{"formula": "DEA reaction of an isolated Pt(OH) molecule yielding Pt⁻ and neutral OH", "xc": "PBE0-D3(BJ)//ωB97X-D3(BJ)", "remark": "not checked against measurements", "thermochemical onset at 0 K [eV]": 1.06}
{"formula": "free pair of neutral silicon and barium atoms", "case": "lowest electronic state found, classical scattering by the repulsive part of the potential, by centre-of-mass energy", "xc": "scalar-relativistic PBE0", "remark": "not checked against measurements", "momentum-transfer cross section at 100 eV [Å²]": 4.65, "momentum-transfer cross section at 300 eV [Å²]": 2.65, "momentum-transfer cross section at 1000 eV [Å²]": 1.29, "momentum-transfer cross section at 3000 eV [Å²]": 0.609}
{"formula": "the reaction CH3CH2OH* + Cl* → CH3CH2O* + HCl* on Ru(0001)", "xc": "harmonic transition-state theory on optB88-vdW//rev-vdW-DF2", "remark": "the same calculation in rev-vdW-DF2 missed its lab check on barriers", "log10 of the site-normalized forward rate constant in s⁻¹ at unit coverages, 200 °C": -3.3, "log10 of the site-normalized forward rate constant in s⁻¹ at unit coverages, 300 °C": -0.3, "log10 of the site-normalized forward rate constant in s⁻¹ at unit coverages, 400 °C": 1.9, "log10 k_b (s⁻¹ per site, unit coverages) at 300 °C": 8.5}
{"formula": "adsorbate-free Co(0001) surface", "case": "ordered monolayer of the amine C8H19N (R-NH2 → RNH2*, R = octyl)", "xc": "r2SCAN+rVV10 on rev-vdW-DF2 geometries", "remark": "this kind of calculation missed its lab check", "molecular areal density of lowest energy per molecule (candidates 3.81, 4.76 and 5.44) [molecules/nm²]": 3.81}
{"formula": "non-crystalline InGaZnO4 formed by cooling at 270 kelvin per picosecond", "case": "O atom (neighbours In at 2.03 Å (which has 5 O), In at 2.07 Å (5 O), In at 2.10 Å (6 O); 2.58 Å from the defect) at an O vacancy holding one H (charge +1; as H on metal; the missing O was bonded to 1 In and 3 Zn; nearest metals Zn at 1.9 Å, Zn at 2.3 Å, In at 2.6 Å, Zn at 2.9 Å and Ga at 3.2 Å)", "xc": "r2SCAN ΔSCF", "remark": "not checked against measurements; a learned potential made the glass; includes a lasting rearrangement of the glass; without the cell's charged background, about 0.2 eV higher per unit of positive charge", "O 1s core-level shift (CLS) from the mean O binding energy in the pristine film [eV]": -0.68}
{"formula": "polar dissociation of an isolated Pt(CO)2(NH3) molecule to Pt(CO)(NH3)⁻ and CO⁺ by electron impact", "xc": "CCSD(T)//ωB97X-D3(BJ)", "remark": "not checked against measurements", "thermochemical onset at 0 K [eV]": 13.98}
{"formula": "gas-phase reaction WF6 + Si(OCH3)(OSiH3)3 → W(CH3O)F5 + SiF(OSiH3)3", "case": "second reactant: a molecular model of a methoxy group; surface modeled: silica", "xc": "transition-state theory with Eckart tunneling on PW6B95-D3(BJ)//ωB97X-D3(BJ)", "remark": "not checked against measurements; part of the path wasn't followed, so the barrier may be higher", "log₁₀ of the rate coefficient in cm³ molecule⁻¹ s⁻¹ at 100 °C in the high-pressure limit": -23.6, "log₁₀ of the rate coefficient in cm³ molecule⁻¹ s⁻¹ at 200 °C in the high-pressure limit": -22.2, "log₁₀ of the rate coefficient in cm³ molecule⁻¹ s⁻¹ at 300 °C in the high-pressure limit": -21.2, "log₁₀ of the rate coefficient in cm³ molecule⁻¹ s⁻¹ at 400 °C in the high-pressure limit": -20.5}
{"formula": "amorphous In-Ga-Zn oxide (In:Ga:Zn = 2:1:1)", "case": "In atom (bonded to 5 O; 2.52 Å from the defect) at an O vacancy holding two H (charge +2; as one H on metal and a hydroxyl; the missing O was bonded to 2 In and 2 Zn; nearest metals Zn at 1.9 Å, In at 2.2 Å, In at 2.2 Å, Zn at 2.6 Å and Zn at 3.5 Å)", "xc": "HSE06 on r2SCAN geometries", "remark": "such values missed their lab check, which had only other elements; a learned potential made the glass", "quadrupole coupling constant C_Q of ¹¹⁵In [MHz]": -121}
{"formula": "SiO2/Si(110) stack", "case": "O atom (bonded to 2 Si at 1.62 to 1.67 Å with an angle of 128°; 5.7 Å from the defect's centre; 1.0 Å into the amorphous SiO2 from the interface) at interstitial H (charge -1; 4.5 Å into the Si from the interface) in a stack", "xc": "PBEsol ΔSCF on HSE06 geometries", "remark": "atoms' shifts narrowly missed their lab check; one small model of the interface", "ΔE_B(O 1s) referenced to the average line position inside the a-SiO2 layer without the defect [eV]": -1.30, "initial-state (IS) core-level shift ΔE_IS of O 1s, with the mean binding energy inside the defect-free amorphous SiO2 taken as zero [eV]": -0.24, "O 1s binding energy shift arising from final-state effects, relative to the average line inside the amorphous SiO2 in the absence of the defect [eV]": -1.06}
{"formula": "gaseous SiH2(py)", "case": "name: dihydrido(pyridine)silicon", "xc": "ωB97X-D3(BJ)", "Si Hirshfeld charge [e]": -0.09, "Hirshfeld charge per terminal H on the central Si atom [e]": -0.12, "Hirshfeld charge on the pyridine ligand [e]": 0.34}
{"formula": "surface reaction MoBr* + H* = Mo* + HBr* on the (111) facet of Mo", "xc": "RPBE//rev-vdW-DF2", "remark": "probably too high; no saddle, and the path may rise further; the top lies below the separated reactants or products", "E_max(proposed path) − ΣE(separately adsorbed reactants) [eV]": 2.39}
{"formula": "gas-phase electron–MoSF4 collision process yielding the MoSF3⁺ fragment ion, a neutral F atom and 2 free electrons", "xc": "B2GP-PLYP-D3(BJ)//ωB97X-D3(BJ)", "remark": "not checked against measurements", "thermochemical onset at 0 K [eV]": 12.83}
{"formula": "HfSiO4 (hafnium silicate)", "sg": "I41/amd, #141", "case": "O-site vacancy (VO), charge +1, spin 1/2, about Cs symmetry, nucleus: O with 1 Si at 1.61 Å and 2 Hf at 2.13 to 2.29 Å, 1.61 Å from the atom with the most spin, mean of 2 alike", "xc": "r2SCAN on HSE06 geometries", "remark": "this charge is never the stable one; in a test radical the isotropic part was over 25% off the all-electron value", "¹⁷O isotropic hyperfine coupling constant [MHz]": -32.2, "anisotropic part b of the ¹⁷O hyperfine interaction (A∥ = a_iso + 2b) [MHz]": -9.56}
{"formula": "amorphous In-Ga-Zn oxide (In:Ga:Zn = 1:3:6)", "case": "In atom (neighbours O at 2.09, 2.13, 2.14, 2.23 and 2.26 Å; nearest metal Zn at 3.26 Å; 2.48 Å from the defect) at an O vacancy (charge +1; the missing O was bonded to 1 In, 2 Ga and 1 Zn; nearest metals Ga at 1.7 Å, Zn at 1.9 Å, In at 2.5 Å, Ga at 2.7 Å and Ga at 3.0 Å)", "xc": "r2SCAN meta-GGA", "remark": "not checked against measurements; a learned potential made the glass; it may ionize in a larger cell; this method's Ga and In couplings were 30 to 70% too small in two measured radicals; the isotropic part lacks core polarization; this form is never the stable one in HSE06", "isotropic ¹¹⁵In HFCC [MHz]": 490, "A_min(¹¹⁵In) (hyperfine principal value of smallest magnitude) [MHz]": 486, "middle eigenvalue of the In-115 hyperfine matrix (ordered by magnitude) [MHz]": 488, "¹¹⁵In HFCC (largest-magnitude principal component) [MHz]": 497}
{"formula": "AlAs", "sg": "F-43m", "case": "coherent twin boundary on (111), a rotation twin, under 2% tensile biaxial strain in the plane", "xc": "PBEsol on r2SCAN geometries", "electron potential energy discontinuity at the fault, positive if higher on the cation-face side [eV]": 0.033}
{"formula": "reaction Rh(CH2CHCH2)(CO)2(g) + 3/2 N2H4(g) → Rh(s) + 3 HCN(g) + 2 CO(g) + 4 H2(g)", "xc": "CCSD(T) with measured sublimation enthalpies", "reaction enthalpy ΔH at T = 298 K [eV]": 2.32}